Calculated properties

r2SCAN gives an O atom (bonded to 1 In, 1 Ga and 1 Zn; 2.89 Å from the defect) at an O vacancy holding one H (charge -1; as H on metal; the missing O was bonded to 2 In and 1 Ga; nearest metals Ga at 1.8 Å, In at 2.2 Å, Zn at 2.7 Å, Ga at 3.0 Å and In at 3.2 Å) in underdense amorphous InGaZnO4 of density 4.75 g/cm³ (remark: not checked against measurements; a learned potential made the glass; it may ionize in a larger cell; metals trap two of the electrons, and in HSE06 such forms are almost never as stable as charge +1; without the cell's charged background, about 0.2 eV higher per unit of positive charge; with the core hole its sign may differ) an O 1s binding energy shift without final-state effects, relative to the O average in the defect-free film of -0.12 eV and an O 1s binding energy shift without final-state effects, relative to the same atom in the absence of the defect of -0.13 eV.